DFT results

[r2SCAN] Sn atom inserted into amorphous AlN, total cell charge +2, mean over cells of the lowest-energy site (remark: this method missed its lab check; a learned potential made the glass): nearest-neighbor distance of Sn = 2.08 Å